formula  space group  method  remark  E_f [eV atom⁻¹]
ordered Hf0.25Zr0.75O2  No. 25  SevenNet-0 (machine-learned potential)  -  -3.38
ZrGeSi2O8  No. 5  MACE-MPA-0+D3(BJ) (machine-learned potential)  -  -2.71
Zr2PbSi  No. 31  PET-OMat-S (machine-learned potential)  -  -0.39
In4GaYN6  Cm  optB88-vdW  doubtful: it includes the strain energy of another functional's geometry  -0.35